SiH₄ adsorbed on bare 4H-SiC(112̄0), non-dissociative adsorption, θ = 0.93 nm⁻² | r²SCAN+rVV10 (remark: at best metastable, as a reacted form is lower in r2SCAN+rVV10) | deformation energy of the surface: 0.05 eV | deformation energy of the adsorbate: 0.07 eV | interaction energy of the deformed adsorbate and surface: -0.76 eV | nonlocal dispersion term of the adsorption energy: -0.20 eV | zero-point energy change on adsorption: 0.06 eV | highest harmonic wavenumber of the adsorbate: 2272 cm-1
germanium (100) surface, initially bare with p(2×2) buckled dimers, with 3.1 × 10¹⁴ O atoms/cm² adsorbed, cell area 1.28 nm² | r²SCAN+rVV10 (remark: a rebuilt layer, which a real surface needn't reach; this method missed its lab check on level shifts) | shift of the vacuum level from the unmodified surface (against the potential deep in the slab): 0.09 eV
Tl substituting for Au at the Σ7 (321)[-111] symmetric tilt grain boundary in fcc Au, one Tl atom per 0.32 nm² of boundary, pulled along its normal at 0 K with the lateral lattice held, 44-site bicrystal 5.1 Å across at its narrowest with boundaries 12 Å apart, strain counted from the clean bicrystal's length | DFT-r2SCAN (remark: not fully relaxed) | radius of the largest void, to the nearest nucleus (at 15% strain): 2.9 Å | largest lateral slip between neighbouring atoms (at 15% strain): 3.2 Å
amorphous ternary oxide containing gallium and zinc in a mole ratio of 1 to 1, Ga atom (bonded to 4 O; 2.09 Å from the defect) at an O vacancy holding one H (charge +1; as H on metal; the missing O was bonded to 2 Ga and 1 Zn; nearest metals Zn at 1.9 Å, Ga at 2.1 Å, Ga at 2.2 Å, Ga at 3.2 Å and Zn at 3.2 Å) | HSE06 on r²SCAN geometries (remark: such values missed their lab check; a learned potential made the glass) | quadrupole coupling C_Q of ⁷¹Ga: 25.3 MHz
the gas-phase dissociative electron attachment e⁻ + 1-C4F8 → CF3CF2CFCF⁻ + F, parent molecule: octafluoro-1-butene | PBE0-D3(BJ)//ωB97X-D3(BJ) (remark: not checked against measurements) | thermochemical threshold energy at 0 K: 2.62 eV
the reaction Al(acac)* → Al* + acac* on Ir(111), acac: acetylacetonate | harmonic transition-state theory on r²SCAN+rVV10//rev-vdW-DF2 (remark: the same calculation in rev-vdW-DF2 missed its lab check on barriers; DFT didn't follow the whole path) | log10 of the forward rate constant in s⁻¹ (200 °C): -10.1 | log10 of the forward rate constant in s⁻¹ (300 °C): -6.4 | log10 of the forward rate constant in s⁻¹ (400 °C): -3.8 | log10 of the backward rate constant in s⁻¹ (300 °C, per site at unit coverages): 7.6
CH3Br adsorbed on Si-terminated tetragonal WSi2(112) | r²SCAN+rVV10//rev-vdW-DF2 (remark: the same calculation in rev-vdW-DF2 missed its lab check on binding energies) | harmonic free energy of adsorption at 10 Pa (200 °C): 0.57 eV | harmonic free energy of adsorption at 10 Pa (300 °C): 0.77 eV | harmonic free energy of adsorption at 10 Pa (400 °C): 0.98 eV
gas-phase reaction SbH2(OEt) → SbH + EtOH | CCSD(T)//PBE0-D3(BJ) (remark: not checked against measurements) | reaction enthalpy at 298 K: 93.5 kJ/mol
hydroxylated α-Al2O3(0001), with 15.3 bridging OH per nm², reaction O-H* + SiH(NMe2)3 → O-SiH(NMe2)2* + HNMe2 (first ligand exchange), 1.37 nm² cell | r²SCAN+rVV10 (remark: not checked against measurements; a more strongly bound state lies off this path) | adsorption energy before reaction (negative if bound): -0.72 eV
CsCl-type ScRu | r²SCAN with spin–orbit coupling + Boltzmann transport (remark: the same calculation in r2SCAN missed its lab check) | electron mean free path at 295 K, as ρλ over the phonon-limited resistivity: 9.33 nm | current-weighted electron mean free path at 295 K: 10.8 nm
WC (P6̄m2, hexagonal), H diffusing interstitially, highest TS for 3D diffusion, H coordination: 1 C, off-lattice host C | DFT-r2SCAN | shortest H-C distance: 1.12 Å | distance of H from the nearest ideal C site (a vacated one): 0.88 Å | length of H's hop: 2.92 Å
amorphous In-Ga-Zn oxide (In:Ga:Zn = 1:2:1), O atom (of a hydroxyl; neighbours Ga at 2.07 Å (which has 5 O), In at 2.23 Å (6 O), In at 2.25 Å (5 O); H at 0.978 Å; 0.98 Å from the defect) at interstitial H (charge +1; as a hydroxyl; nearest metals Ga at 2.5 Å, In at 2.7 Å, Zn at 2.7 Å, In at 2.9 Å and Ga at 2.9 Å), 1 eV broadening, energy scale calibrated to ZnO's measured peak | r²SCAN with a full core hole (remark: not checked against measurements; a learned potential made the glass) | peak cross-section of the O K-edge absorption (1st of 3 peaks): 1.25 Mb | peak cross-section of the O K-edge absorption (2nd of 3 peaks): 1.14 Mb | peak cross-section of the O K-edge absorption (3rd of 3 peaks): 0.48 Mb
RuSi (Pm3̄m, cubic), F interstitial (Fᵢ) | PBEsol + defect scattering theory (remark: not checked against measurements; may not be converged with the cell's size; a host atom left its site as it relaxed) | residual resistivity in the dilute limit: 5.79 μΩ cm per at.%
gas-phase electron-impact dissociative ionization e + BF(OH₂) → BF⁺ + H₂O + 2e | CCSD(T)//ωB97X-D3(BJ) (remark: not checked against measurements; the neutral has a lower form) | thermochemical threshold energy at 0 K: 11.14 eV
gaseous Rh(acac), acac: acetylacetonate | PBE0-D3(BJ)//ωB97X-D3(BJ) (remark: the singlet is spin-contaminated, so the true gap may be twice this; a ground state's spin is unsure) | energy of the singlet relative to the triplet: 1.7 kJ/mol
MoO₂Br₂* → MoOBr₂* + O* on the Si-terminated tetragonal MoSi₂(112) surface | RPBE//rev-vdW-DF2 | activation barrier from the adsorbed reactant: 0.40 eV | energy of the transition state relative to the gas-phase reactant: -1.03 eV
hydroxylated m-ZrO₂(1̄11) at a bridging OH coverage of 4.5 nm⁻², surface O atom (bonded to H and 2 Zr; 0.3 Å below the surface's top heavy atom; one of 3 alike) | PBEsol ΔSCF on r²SCAN+rVV10 geometries (remark: its lab check passed, but had no case like this) | core-level O 1s binding energy (from the vacuum level, calibrated to one measured line): 536.25 eV | core-level O 1s binding-energy shift (relative to the substrate's own line): 1.42 eV
(2×2) reconstruction of clean GaAs(111)B, reaction AsH3(g) → AsH2* + H* (dissociative adsorption) at two atoms of one trimer (bare As and bare As), surface supercell of 1.66 nm² | rev-vdW-DF2//r²SCAN+rVV10 (remark: not checked against measurements) | adsorption energy before reaction (negative if bound): -0.24 eV | reaction energy (from the separated reactants to the product): -0.17 eV
Pca2_1 ZrO₂:(Al,Y) with 3.12% Al and 3.12% Y on the cation sublattice and 1.56% charge-compensating V_O on the O sublattice, zero external stress, single Zr₃₀AlYO₆₃ SQS cell, lowest-lying free (unconstrained) switching path found, 32-f.u. cell | r²SCAN+rVV10 (remark: not checked against measurements) | switching barrier: 15.0 meV per formula unit
monoclinic (P21/c) HfO2 with Y on 6.25% of the cation sites and Nb on 6.25% of the cation sites, stress-free, one quasi-random Hf28Y2Nb2O64 cell | r²SCAN+rVV10 | mean Born effective charge of Y: 3.96 e | mean Born effective charge of Hf: 5.16 e | mean Born effective charge of Nb: 6.18 e | mean Born effective charge of O: -2.58 e
elementary step CCHCHO* + O* → CCHCO* + OH* on Co(0001) | optB88-vdW//rev-vdW-DF2 (remark: not checked against measurements) | reaction energy (each species adsorbed separately): 0.43 eV
titanium-doped HfO₂ in the polar Pca2_1 phase, Ti on 6.25% of cation sites, in-plane lattice fixed to the polar phase's (111) plane at -3% biaxial strain, most stable orientation of this phase, one Hf₃₀Ti₂O₆₄ special quasirandom structure | r²SCAN+rVV10 (remark: not checked against measurements) | shortest edge of the pseudocubic cell: 4.954 Å | middle edge of the pseudocubic cell: 4.969 Å | longest edge of the pseudocubic cell: 5.151 Å
chlorine-passivated Si₀.₅Ge₀.₅(100)-(2×1) surface with a single Cl on every dimer atom, reaction Ge2H6 → GeH2(GeH3)* + H*, supercell area of 1.22 nm² | rev-vdW-DF2//r²SCAN+rVV10 (remark: r2SCAN+rVV10 missed its lab check on barriers; a lower, reacted state exists; one random arrangement of the alloy) | activation barrier (from the adsorbed state): 1.51 eV
bare TiN(100), ordered monolayer of the phosphonic acid C10H6F17O3P (R-PO(OH)2 → RPO3H* + ½ H2, R = 1H,1H,2H,2H-perfluorodecyl), 3.74 molecules per nm², 2 per cell | optB88-vdW on rev-vdW-DF2 geometries (remark: not checked against measurements) | reaction energy per molecule (from the uncoated surface and the gas, negative if favourable): -4.25 eV